DFT results

Within SG4, the Mg-Sc-Sn compound Mg2ScSn (space group No. 123) (under biaxial strain of +2.4% in the (001) plane) is found to have a N(E) within ~0.2 eV of EF of 0.395 states/eV per atom, an average vF of 6.206 10⁵ m/s, a strain energy Es of 10.29 meV atom⁻¹ and a mean in-plane stress σ∥ (positive = tensile) of 3.093 GPa.

Within rev-vdW-DF2, YCuAu2 (space group I4/mmm) is found to have a N(E) within ~0.2 eV of EF of 0.487 states/eV per atom and an average vF of 7.348 10⁵ m/s.

the Ca-La-Ni-Cu compound CaLaNiCu (space group No. 38) was studied in PBEsol+SOC, where its N(E) within ~0.2 eV of EF equals 0.765 states/eV per atom and its average vF equals 3.342 10⁵ m/s.

Within rSCAN, rock-salt ZrN (space group Fm-3m) (+4.5% shear strain between [001] and [110]) is found to have a N(E) within ~0.2 eV of EF of 0.316 states/eV per atom, an average vF of 10.33 10⁵ m/s and a shear stress of 5.336 GPa.

the Nb-W compound NbW4 (space group No. 87) was studied in hybrid DFT (HSE06), where its N(E) within ~0.2 eV of EF equals 0.310 states/eV per atom, its G_VRH equals 139.3 GPa, its modulus of elasticity (Hill average) equals 361.6 GPa, its elastic modulus C11 equals 491.7 GPa, its elastic modulus C12 equals 213.1 GPa and its elastic modulus C13 equals 187.3 GPa.

Within vdW-DF3-opt2, Ti4NiZn (space group P4/mmm) is found to have a N(E) within ~0.2 eV of EF of 0.837 states/eV per atom.

Nb4ZnGeC2 (space group No. 187) (at the lattice parameters of Nb4AlGeC2) was studied in DFT-LDA, where its N(E) within ~0.2 eV of EF equals 0.430 states/eV per atom.

Within WC, Hf2SnSb3 (hafnium tin antimonide) (space group No. 115) (under biaxial strain of +1.5% in the (100) plane) is found to have a N(E) within ~0.2 eV of EF of 0.377 states/eV per atom.